Calculated properties

hexagonal dicobalt boride (Co2B) in No. 194 by MACE-MPA-0 (machine-learned potential) => lowest zone-center optical phonon frequency (negative if imaginary) 102.4 1/cm
tetragonal Cr2 Cu1 Ni1 in No. 123 by PBEsol => average volume per atom 11.1 Å³ per atom
tetragonal Ag2 Cu2 O3 in No. 141, at 9 GPa by WC (remark: doubtful) => net magnetic moment μ 0.04 μB per atom
tetragonal La1 N1 Ni2 Si2 in No. 123 by r²SCAN (remark: doubtful: it includes the strain energy of another functional's geometry) => formation energy per atom -0.46 eV per atom